Computed values

crystal  space group  case  method  remark  result
SrNdScGeO6  Pc  -  HSE06 hybrid DFT  4f levels left out  computed minimum vertical gap between the valence and conduction bands 6.18 eV
As2Te2S  R-3m  -  an optimally tuned hybrid (PBE-based)  -  tuned short-range exact-exchange mixing parameter 16.7 %; quadratic spread of the Wannier function used to tune the functional 4.97 Å²
LiSc4Zn5  C2/m  -  r2SCAN meta-GGA  -  mass per unit volume 4.77 g cm⁻³; energy relative to the most stable decomposition products 27 meV/atom; crystal binding energy relative to isolated atoms 2.85 eV per atom; DOS at EF 0.69 per eV per atom
Ba8SnO6  Amm2  (010)-oriented surface  r2SCAN meta-GGA  -  vacuum work function 2.14 eV
RbAl2SbTe2  P-4m2  (001)-oriented surface  r²SCAN+rVV10  -  ionisation potential from a semi-local functional 1.81 eV; depth of the conduction band minimum below the vacuum level in semilocal DFT 0.36 eV
Mg2ZrTiN4  P2/m  -  r²SCAN+rVV10  -  V/N 10.6 Å^3/atom
CaMgCu2Al2  Cmmm  -  DFT (PBEsol)  -  mass per unit volume 3.80 g cm⁻³; energy relative to the most stable decomposition products 53 meV/atom; DOS at EF 0.46 per eV per atom
PbCd2Te4  I-42m  (001)-oriented surface  r²SCAN+rVV10  -  vacuum work function 4.67 eV
SbB3O6  Cc  -  r2SCAN meta-GGA  -  V/N 15.7 Å^3/atom
HfNi  Pnma  (410)-oriented surface, non-spin-polarized  r2SCAN meta-GGA  -  vacuum work function 4.04 eV
LiSrCaMg2ScN4  P2_1/m  -  HSE06 hybrid DFT  -  computed minimum vertical gap between the valence and conduction bands 3.52 eV; computed SOC-corrected band gap 3.39 eV
ZnAlSbTe  R3m  (11-20)-oriented surface  r²SCAN+rVV10  -  E_surf 0.60 J m-2
Sc3C2  C2/m  (20-1) surface  r2SCAN meta-GGA  -  E_surf 1.20 J m-2
NaCl-type AmN  -  -  r2SCAN meta-GGA  -  E_form -1.30 eV per atom
Hf31RuO64  Cm  -  HSE06 hybrid DFT  -  computed SOC-corrected band gap 2.38 eV
MnTi3O6  I4_1/amd  -  r2SCAN meta-GGA  the magnetic order is undecided  highest magnetic moment on any atom 3.97 μ_B; saturation magnetisation μ_0M_s 0.00 T; spin polarization ratio at the Fermi energy (absolute value) 0.00 %; min(E_non-FM) − EFM -9 meV per magnetic atom
TiZnGa2  P4/mmm  (100) surface  r2SCAN meta-GGA  -  E_surf 1.45 J m-2
Co3IrGe3Sb6Se3  R-3  -  r²SCAN+rVV10  -  G 58 GPa; Young's modulus E 146 GPa
LiTa6Nb12C15S6  P-31m  -  r2SCAN meta-GGA  -  crystal binding energy relative to isolated atoms 7.31 eV per atom; DOS at EF 0.123 per eV per atom
MgZnHfS4  P4122  -  r²SCAN+rVV10  -  V/N 20.2 Å^3/atom
CaHf2SiO7  Cmcm  -  HSE06 hybrid DFT  -  computed minimum vertical gap between the valence and conduction bands 6.12 eV; computed SOC-corrected band gap 5.97 eV
B3ON2F  Cc  -  HSE06 hybrid DFT  -  computed VBM–CBM gap 6.16 eV
CaMg2Al6O12  P-6  -  HSE06, of the electrons alone, at long wavelengths  -  optical anisotropy Δn 0.011; refractive index 1.771
Zn10Ti19O48  P1  -  r2SCAN meta-GGA  -  EST (electron) 0.61 eV; self-trapped electron level depth 1.51 eV; energy level below the CBM of an electron self-trapped on Ti 1.51 eV